Gd2CCl (space group R-3m) by PBEsol → density of states N(E) averaged over approximately EF ± 0.2 eV 0.449 states/eV per atom, Fermi-surface average of vF 4.054 10⁵ m/s, spin polarization near EF -24.97 %, largest local spin magnetic moment μ_spin 6.940 μB
YbHg₂ (space group P6/mmm, no. 191) by LDA → density of states N(E) averaged over approximately EF ± 0.2 eV 0.466 states/eV per atom, Fermi-surface average of vF 5.802 10⁵ m/s